First-principles data

With PBEsol+DMFT, we obtain for Fe substituting for Co in V2CrCo (P4/mmm) (1 in 8) a largest local d moment surviving at long times in the paramagnet of 0.492 μB and a largest instantaneous d-electron local moment of 1.869 μB. With HSE12, we obtain for CsCNSe(010) surface (Pnma) (9.5 Å thin film) an ionisation energy of 5.87 eV. Calculations on intermetallic Zr2Cu2Ga3 (P2_1/m) with hybrid DFT (HSE06) (remark: doubtful: the average over energy may be far from the value at the Fermi level itself, and can even change the other way) yield a N(E) within ~0.4 eV of E_F of 0.261 states/eV per atom. Calculations on intermetallic Mg5NiZn4 (P4/mmm) with PET-OMat-S (machine-learned potential) yield a Voigt–Reuss–Hill shear modulus of 20.88 GPa, a Hill Young's modulus E_H of 55.65 GPa, a c11 of 66.61 GPa, a c12 of 50.64 GPa, a c13 of 51.06 GPa and a c33 of 60.62 GPa. With DFT (r2SCAN), we obtain for a neutral Cu vacancy defect (site 1 of 3) in intermetallic Sr2Cu4Ga3Sn (P-4m2) (30-atom simulation cell) an average outward breathing displacement of the defect's nearest neighbours of -0.096 angstrom and a maximum atomic displacement in the host lattice of 0.171 angstrom. Calculations on Mg2Zn2Se3Te (Cm) with DFT (r2SCAN) yield a cell volume per atom of 26.0 A^3/atom. With PET-OMAD-S+D3(BJ) (machine-learned potential), we obtain for InGa2Al3Sb2P4 (P1) a bulk modulus B of 70 GPa. With DFT (r2SCAN), we obtain for Cd-site Mn in cadmium diarsenide (CdAs2) (I4_122) (site fraction 1/16) a net μ_spin per cell of 5 μB and a largest atomic spin magnetic moment of 4.479 μB. Calculations on In-site Pb in indium orthoarsenate (InAsO4) (Cmcm) (site fraction 1/8) with DFT (r2SCAN) yield a net μ_spin per cell of 0.999 μB and a largest atomic spin magnetic moment of 0.203 μB. Calculations on As-site Se (site 3 of 3) in Al7N2As5 (Cm) (site fraction 1/10) with vdW-DF-cx (remark: doubtful: it includes the strain energy of another functional's geometry) yield a substitution energy E_sub of -0.47 eV. With DFT (r2SCAN), we obtain for a neutral Hf vacancy defect (site 7 of 7) in Hf7TaC6N2 (Cm) (48-atom simulation cell) a N(E) within ~0.4 eV of E_F of 0.159 states/eV per atom. Calculations on a Pt substitutional (site 2 of 2) in gold (Au) (C2/m) (site fraction 1/27) with r²SCAN+D3(BJ)-ATM (remark: doubtful: it includes the strain energy of another functional's geometry) yield a substitution energy E_sub of 0.09 eV. Calculations on a slab cut parallel to the (110) plane of titanium rhodium arsenide TiRhAs (thickness: approx. 8 Å, indexing: ordered cell, substitution: Sb for outermost As) with hybrid DFT (HSE06) yield an ionisation energy of 4.42 eV. Calculations on intermetallic MnFeZnAl (Pmmm) with hybrid DFT (HSE06) yield an isotropic aggregate V_P of 5.486 km s⁻¹, an aggregate shear-wave velocity V_S of 3.196 km s⁻¹ and a Debye temperature from elastic constants of 434.4 K. Calculations on Te-site Bi (next to 2 Cd and 2 Mg) in ordered Mg0.25Cd0.75Te (Amm2) (site fraction 1/16) with DFT (r2SCAN) yield a substitution energy E_sub of 2.55 eV. Calculations on Te-site As in Cs2PdSeTe (Cm) (site fraction 1/7) with DFT-PBEsol yield a net μ_spin per cell of 1 μB and a largest atomic spin magnetic moment of 0.272 μB. With hybrid DFT (HSE06), we obtain for intermetallic Pd3NiCu2(110) surface (P4/mmm) (4.1 Å thin film) a work function of 4.93 eV. Calculations on magnesium hafnate (MgHfO3) (R-3) with G0W0+BSE yield an E_b (lowest direct exciton) of 1.009 eV, a lowest optically allowed excitonic transition energy of 6.488 eV and a real part of the complex refractive index at 589 nm with excitonic effects of 1.979. Calculations on the (11-20) surface of LuBiO3 (R3c) (11.8 Å film) with HISS yield a theoretical E_g (direct) of 4.327 eV. Calculations on the yttrium zinc silicide Y2ZnSi (C2/m) with hybrid DFT (HSE06) yield a N(E) within ~0.4 eV of E_F of 0.376 states/eV per atom. With DFT (r2SCAN), we obtain for intermetallic LaFeAl4(001) surface (Pmma) (13.8 Å thin film) a work function of 3.00 eV. With GW (G0W0 from r²SCAN), we obtain for Mg-site Zr in magnesium germanium diphosphide (MgGeP2) (I-42d) (site fraction 1/10) a theoretical largest energy gap near the Fermi level of 1.193 eV and a theoretical occupied-unoccupied gap of 0.209 eV. Experimentally, undoped MgGeP2 (sphalerite, F-43m) has a band gap of 2.0 eV. With DFT-PBEsol, we obtain for Sc-site La (next to 8 Mg and 6 Sc) in intermetallic CaMg5Sc4 (P4/mmm) (site fraction 1/16) a substitution energy E_sub of 0.12 eV. With hybrid DFT (HSE06), we obtain for the cadmium zirconium titanium oxide Cd8ZrTi3O16 (P2) a theoretical VBM–CBM gap of 3.36 eV. Calculations on Nb3Te4 (P63/m) with WC yield a N(E) within ~0.4 eV of E_F of 0.481 states/eV per atom. Calculations on Ge substituting for Ga (12-fold site) in HfIrGa5 (P4/mmm) (5% Ge) with DFT (r2SCAN) yield a unit-cell edge length a of 4.240 angstrom, a cell length c of 6.585 angstrom, a mean distance between the dopant and its 12 nearest neighbours of 2.921 angstrom and a relative change in volume per atom of 0.346 %. Calculations on a (100) slab of strontium copper germanide SrCu3Ge2 (C2/m) (7.1 Å thin film) with r²SCAN+D3(BJ)+SOC (remark: doubtful: it includes the strain energy of another functional's geometry) yield a surface energy γ of 1.30 J m⁻². Calculations on Ga-site Sn in intermetallic Sr2Ni9Ga (Cmmm) (site fraction 1/4) with PET-OMat-S (machine-learned potential) yield a substitution energy E_sub of 0.38 eV. Calculations on Sb-site Sn (6-fold site) in a sheet of Bi2Sb2S3Se3 (site fraction 1/12) with DFT-PBEsol yield a unit-cell edge length a of 3.966 angstrom, a unit cell dimension b of 9.884 angstrom, a vertical distance between the top and bottom atoms of 5.871 angstrom, a mean distance between the dopant and its 6 nearest neighbours of 2.764 angstrom and a per-atom area change ΔA/A_0 of 0.249 %. With DFT (r2SCAN), we obtain for intermetallic MgLa4Cu(101) surface (P4/mmm) (10.6 Å thin film) a N(E) within ~0.2 eV of E_F of 1.155 states/eV per atom. With hybrid DFT (HSE06), we obtain for Au3Ag3In2 (P3m1) a N(E) within ~0.4 eV of E_F of 0.281 states/eV per atom. Calculations on Ti10B5CSi4 (Pm) with DFT (r2SCAN) yield a mean interatomic distance between carbon and its 6 nearest neighbouring atoms of 2.163 angstrom and a mean interatomic distance between boron and its 6 nearest neighbouring atoms of 2.210 angstrom.